Calculated properties

Compound  System  Method  Remark  Result
thermal ALD of NiAl on Al/Ni-terminated NiAl(110) from Ni(tmeda)Cl2, then AlH3(N(CH3)3)  doses: 10 Pa for 2 s then 100 Pa for 10 s, with 5 s purges, tmeda: tetramethylethylenediamine  a mean-field microkinetic model on r²SCAN+rVV10//rev-vdW-DF2 (worse than guessing on published processes)  this model missed its lab check; the model has no sink for the precursor's carbon, so any that stays limits growth; the precursor may be bound too weakly, as this method favours another spin; no growth of NiAl, with solid C favoured; that may be false, as this functional puts deposition too far uphill; the co-reactant alone keeps depositing its own metal; not yet steady  net areal density of Al atoms added per cycle at 100 °C 0.10 atoms/nm²
thermal ALD of CuAl on Al/Cu-terminated η2-CuAl(001) (axes b < c < a) from Cu(P(CH3)3)(acac), then Al(CH3)3, then H2  doses: 10 Pa for 2 s then 100 Pa for 10 s then 100 Pa for 10 s, with 5 s purges, acac: acetylacetonate  a mean-field microkinetic model on RPBE//rev-vdW-DF2 (worse than guessing on published processes)  this model missed its lab check; growth from the precursor alone may be false; the model has no sink for the precursor's carbon, so any that stays limits growth; saturation is unsure, as dense layers rebuild the surface; the cycles deposit an excess of the co-reactant's metal, with solid Al2O3 favoured; the co-reactant alone keeps depositing its own metal  net areal density of Al atoms added per cycle at 400 °C 8.3 atoms/nm²; net areal density of Cu atoms added per cycle at 400 °C 0.00 atoms/nm²